DFT results

crystal; symmetry; case; theory; remark; result
reaction Mo(CH2CHCH2)Cp(CO)2* → Mo(cyclo[CCHCHCHCH])(CH2CHCH2)(CO)2* + H* on Mo(321); -; -; r²SCAN+rVV10//rev-vdW-DF2; "the same calculation in rev-vdW-DF2 missed its lab check; an adsorbate's ring lies on the surface, and has nearly left its metal"; activation energy from the adsorbed reactant 0.95 eV
a-GaZnO (Ga:Zn = 5:1); -; O atom (bonded to 3 Ga at 1.83 to 1.98 Å), no defects, quench #6; HSE06 on r²SCAN geometries; "such values missed their lab check; a learned potential made the glass"; ¹⁷O quadrupolar coupling constant C_Q 4.76 MHz
hydroxylated MgO(111), with 13.1 bridging OH per nm², after replacing 1.1 OH per nm² by Br; -; reaction OH(surface) + HBr(g) → Br(surface) + H2O(g), 0.92 nm² cell; HSE06//r²SCAN+rVV10; not checked against measurements; mean energy change of the reaction on going from zero to this coverage -0.44 eV
Mg:ZrO₂, monoclinic P21/c, with Mg on 3.12% of cation sites, compensating V_O on 1.56% and uncompensated V_O on 3.12% of O sites; -; zero stress, one Zr₃₁MgO₆₁ special quasirandom structure (SQS); r²SCAN+rVV10; -; "mean Born effective charge on Mg atoms 2.39 e; mean Born effective charge on Zr atoms 5.14 e; mean Born effective charge on O atoms -2.65 e"
amorphous Si4O5N2; -; reaction Si-N + HBr → Si-Br + H-N of one molecule with one Si-N bond, at one 1.62 Å bond picked for a low transition state, with the attacked Si bonded to 4 N, and the leaving N to 2 Si at an angle of 142° to the bond, with the molecule beside it, before it reacts; r²SCAN+rVV10; a learned potential made the glass; "net Bader charge of the silicon atom under attack 3.09 e; q_Bader(leaving N) -2.23 e; Bader charge of the bromine from the molecule -0.12 e; transferred-H Bader charge 0.16 e"
zinc-blende Si₀.₅Ge₀.₅; F4̄3m; substitutional Mn impurity at the Si site (Mn_Si), an ordered alloy, charge +1, spin 1, about Td symmetry, nucleus: Si with 4 Ge at 2.40 Å, 6.8 Å from the atom with the most spin, mean of 12 alike; DD-PBE0 on HSE06 geometries; "may be spin-contaminated; the isotropic part lacks core polarization"; "isotropic hyperfine constant a(²⁹Si) -0.89 MHz; ²⁹Si dipolar hyperfine coupling T (A∥ = a_iso + 2T) 0.17 MHz"
P21/c HfO₂ with 6.25% of the cations replaced by Ba, charge-balanced by O vacancies at 3.12% site concentration; -; coherent with the (111) plane of the polar phase at -2% biaxial strain, in its own most stable orientation, one SQS supercell (Hf₃₀Ba₂O₆₂); PBEsol; "not checked against measurements; the monoclinic phase is strongly distorted"; "tr(ε^S)/3 (static, relative) 20.9; ε_zz(0) at fixed strain, z along the film normal, long axis ≈55° and twofold axis ≈55° from z, z within its acute angle 20.4; direction-averaged optical permittivity 4.90; lowest principal static dielectric constant at constant strain 16.3; median principal value of the static relative permittivity tensor, constant strain 20.4; maximum principal static dielectric constant, strain-clamped 25.9"
cubic Y₂O₃; -; Hf–N defect pair (Hf_Y–N_O), charge -1, spin 1/2, on the Y site with 6 O at a mean 2.28 Å, about C1 symmetry, nucleus: N with 1 Hf at 2.03 Å and 3 Y at 2.31 to 2.34 Å, part of the defect, 5.4 Å from the atom with the most spin; PBEsol on HSE06 geometries; -; "¹⁴N isotropic hyperfine coupling constant 0.51 MHz; nitrogen-14 anisotropic hyperfine parameter (A∥ − a)/2 0.03 MHz; net unpaired spin inside the atomic Voronoi polyhedron 0.000 electrons"
amorphous HfO₂ capacitor with Ti₃AlC(001) electrodes; -; "Hf atom (bonded to 7 O at 2.02 to 2.55 Å and 1 Cl at 2.63 Å; bonded to the added Cl; 3.1 Å into the amorphous HfO2 from the electrode's outer plane) at Cl on O's site (1.9 Å into the amorphous HfO2 from the electrode's outer plane) in a stack"; r²SCAN ΔSCF; "atoms' shifts narrowly missed their lab check; one small model of the interface; the stack's own moments are left out; without the defect, a final state screened by an electron from the metal, up to 1 eV under the poorly screened one; a final state screened by an electron from the metal, up to 1 eV under the poorly screened one; the frozen core made Hf's shifts 21% too large in test molecules"; Hf 4f core-level shift (CLS) referenced to the same atom in the defect-free cell 0.21 eV
the aqueous conversion of [RuO2(C2O4)(H2O)] (trigonal bipyramidal, triplet, ligand bound by 2 carboxyl O) to [RuO(C2O4)(OH)2(H2O)] (octahedral, singlet, ligand bound by 2 carboxyl O); -; "balanced by liquid water; ligand, in any protonation state: oxalate"; ωB97M-V/SMD//B3LYP-D4 with no outer waters; not checked against measurements; standard ΔG at 25 °C 3.5 kJ/mol
Ni(CH2CHCH2)(CH2CHCH) adsorbed on Al-terminated Ni2Al3(10-11); -; -; rev-vdW-DF2; -; "shortest adsorbate-to-substrate Ni–Al bond distance 2.36 Å; shortest adsorbate-to-substrate C–Al bond distance 2.06 Å; d_max(Ni-C) within the adsorbate 2.16 Å; d_max(C-C) within the adsorbate 1.53 Å"
ordinary Si-Si bond with 2 additional fluorine atoms close to the interface between SiO₂ and Si₀.₇₅Ge₀.₂₅(001) coherently strained to Si; -; in the Si₀.₇₅Ge₀.₂₅, 1.5 Å away from interface 1; TASK; "one site in one model; shallow levels aren't counted; includes a wider rearrangement of the stack; its depth differs with its charge"; stable charge state q for E_F anywhere in the Si₀.₇₅Ge₀.₂₅ band gap 0.00 e